According to PET-OMat-S (machine-learned potential), the (0 0 1) face of Ti2MoSi6 (C222, orthorhombic) (slab thickness = 6.5 Å) has a surface energy per unit area of 1.7 J/m².
According to DFT (PBEsol), the (0 1 0) face of Co3Al4 (Cm, monoclinic) (slab thickness = 6.8 Å) has a workfunction of 4.2 eV.